According to PBE, Ag2GeO3 [Cmc21] (on the lattice of Na2GeO3) (remark: doubtful) has a DOS within ~0.4 eV of E_F of 0.071 states/eV per atom.
At the PBE level, TaWN2 [Pmm2] ((001)-plane biaxial strain: +1.5%, cell clamped out of plane) shows a DOS within ~0.4 eV of E_F of 0.412 states/eV per atom, a strain energy of 12.93 meV per atom and an average in-plane stress (σ_xx + σ_yy)/2 (tensile > 0) of 12.47 GPa.
According to PBE, Fe8Co5Ni3 [P2/m] has a DOS within ~0.4 eV of E_F of 0.967 states/eV per atom, a spin polarisation near the Fermi level of -67.11 % and a maximum site-projected spin moment of 2.749 Bohr magnetons.
According to PBE+D3(BJ), Ta2W2Se5Te3 [P3m1] (biaxially strained by -2.25% in the (0001) plane) (remark: doubtful: the average over energy may be far from the value at the Fermi level itself, and can even change the other way) has a DOS within ~0.4 eV of E_F of 0.448 states/eV per atom.
At the MS2 level, MgRe4O8 [R-3m] shows a DOS within ~0.4 eV of E_F of 0.233 states/eV per atom.
At the r²SCAN+rVV10 level, SnZnO2 [P4mm] (under 1 GPa pressure) shows a DOS within ~0.4 eV of E_F of 0.142 states/eV per atom.
At the PBE+D3(BJ) level, CdTe5 [Pmna] shows a DOS within ~0.4 eV of E_F of 0.456 states/eV per atom.
At the vdW-DF-C09 level, Mo3ReS8 [Pmm2] shows a DOS within ~0.4 eV of E_F of 0.240 states/eV per atom.
According to PBE, TaNb3V2N6 [P3m1] ((0001)-plane biaxial strain: +1.5%, cell clamped out of plane) has a DOS within ~0.4 eV of E_F of 0.199 states/eV per atom, a strain energy of 10.35 meV per atom and an average in-plane stress (σ_xx + σ_yy)/2 (tensile > 0) of 10.72 GPa.
According to WC, Pd3Ni4Ge4Si [I4mm] (biaxially strained by +2% in the (001) plane) has a DOS within ~0.4 eV of E_F of 0.440 states/eV per atom, a strain energy of 6.943 meV per atom and an average in-plane stress (σ_xx + σ_yy)/2 (tensile > 0) of 3.959 GPa.
According to LDA, Sn3Si3C4Ge2 [P3m1] (at 20 GPa) has a DOS within ~0.4 eV of E_F of 0.147 states/eV per atom.
According to r²SCAN, hexagonal close-packed Sn has a DOS within ~0.4 eV of E_F of 0.528 states/eV per atom.